Computed values

Calculations on TaAlSn in Imma with r²SCAN yield a mean separation ⟨d⟩ between aluminum and its 15 closest neighbors of 3.534 Å.
Calculations on Ta2Al3Sn in Fmmm with r²SCAN yield a mean separation ⟨d⟩ between aluminum and its 15 closest neighbors of 3.495 Å.